CrPt3 (space group I4/mmm), moments alternating up-down-up-down by LDA → net magnetic moment μ 0.00 μ_B/atom [experimental value: CrPt3 (Cu3Au type, Pm-3m): saturation moment per atom = 0.545 μB (0 K, ordered state)]
WMoCo (space group P3m1) by LDA → net magnetic moment μ 0.28 μ_B/atom